Simulation summary

Q: What does perturbation theory (r2SCAN) give for α-HgS (temperature: 900, bands: hse06, carriers: electrons, doping: 19)?
A: The clamped-ion permittivity ε∞ used for AMSET transport calculations is 7.6.

Task: estimate the perturbation theory (r2SCAN) result for MgSb2Te4 (R-3m) (temperature: 600, bands: hse06, carriers: holes, doping: 19).
Answer: clamped-ion permittivity ε∞ used for AMSET transport calculations 20.0

Q: What does perturbation theory (r2SCAN) give for Ag2ZnGeTe4 (I-4) (temperature: 900, bands: hse06, carriers: holes, doping: 19)?
A: The clamped-ion permittivity ε∞ used for AMSET transport calculations is 11.8.

Q: What does perturbation theory (r2SCAN) give for In₄CdHgSe₈ (F-43m) (temperature: 600, bands: hse06, carriers: holes, doping: 19)?
A: The clamped-ion permittivity ε∞ used for AMSET transport calculations is 9.5.

Q: What does perturbation theory (r2SCAN) give for Ag2MgSiTe4 (I-42m) (temperature: 600, bands: hse06, carriers: electrons, doping: 19)?
A: The clamped-ion permittivity ε∞ used for AMSET transport calculations is 8.0.

Q: What does perturbation theory (r2SCAN) give for GaZnHgCuTe₄ (I-4) (temperature: 900, bands: hse06, carriers: holes, doping: 19)?
A: The clamped-ion permittivity ε∞ used for AMSET transport calculations is 11.1.

Task: estimate the perturbation theory (r2SCAN) result for BiCoTh (F-43m) (temperature: 900, bands: hse06, carriers: holes, doping: 19).
Answer: clamped-ion permittivity ε∞ used for AMSET transport calculations 22.8

Task: estimate the perturbation theory (r2SCAN) result for MgAg₂GeTe₄ (I-4).
Answer: clamped-ion permittivity ε∞ used for AMSET transport calculations 9.9

Task: estimate the perturbation theory (r2SCAN) result for TaAuCu₂Te₄ (P-42m) (temperature: 600, bands: hse06, carriers: electrons, doping: 19).
Answer: clamped-ion permittivity ε∞ used for AMSET transport calculations 8.8

Q: What does perturbation theory (r2SCAN) give for Ir₅CsS₈ (C2/m) (temperature: 600, bands: hse06, carriers: holes, doping: 19)?
A: The clamped-ion permittivity ε∞ used for AMSET transport calculations is 13.0.

Task: estimate the perturbation theory (r2SCAN) result for Zn11SiSb10 (P1) (temperature: 600, bands: hse06, carriers: holes, doping: 19).
Answer: clamped-ion permittivity ε∞ used for AMSET transport calculations 24.9

Task: estimate the perturbation theory (r2SCAN) result for InAuGeTe₄ (I-4) (temperature: 900, bands: hse06, carriers: electrons, doping: 19).
Answer: clamped-ion permittivity ε∞ used for AMSET transport calculations 13.4

Q: What does perturbation theory (r2SCAN) give for LuAgMgTe3 (R3m) (temperature: 600, bands: hse06, carriers: electrons, doping: 19)?
A: The clamped-ion permittivity ε∞ used for AMSET transport calculations is 7.1.

Q: What does perturbation theory (r2SCAN) give for Ca₄SbBr₅ (I4₁/amd) (temperature: 300, bands: hse06, carriers: holes, doping: 19)?
A: The clamped-ion permittivity ε∞ used for AMSET transport calculations is 4.0.

Q: What does perturbation theory (r2SCAN) give for GeAsP (Pbam) (temperature: 900, bands: hse06, carriers: holes, doping: 19)?
A: The clamped-ion permittivity ε∞ used for AMSET transport calculations is 11.5.

Task: estimate the perturbation theory (r2SCAN) result for GaInTe₂ (Pm).
Answer: clamped-ion permittivity ε∞ used for AMSET transport calculations 8.6

Q: What does perturbation theory (r2SCAN) give for parsonsite (Pb₂UO₁₀P₂)?
A: The clamped-ion permittivity ε∞ used for AMSET transport calculations is 3.5.

Task: estimate the perturbation theory (r2SCAN) result for Sn₂Mg₇Sb₂ (R-3m) (temperature: 300, bands: hse06, carriers: electrons, doping: 19).
Answer: clamped-ion permittivity ε∞ used for AMSET transport calculations 13.4

Q: What does perturbation theory (r2SCAN) give for spinel In₂CdSe₄ (temperature: 600, bands: hse06, carriers: holes, doping: 19)?
A: The clamped-ion permittivity ε∞ used for AMSET transport calculations is 8.0.

Task: estimate the perturbation theory (r2SCAN) result for Au₃Ag₃Ge₄Si₆P₁₂ (R3m) (temperature: 900, bands: hse06, carriers: holes, doping: 19).
Answer: clamped-ion permittivity ε∞ used for AMSET transport calculations 18.1

Q: What does perturbation theory (r2SCAN+U) give for CuTeCl₅ (C2) (temperature: 300, bands: hse06, carriers: electrons, doping: 19)?
A: The clamped-ion permittivity ε∞ used for AMSET transport calculations is 5.0.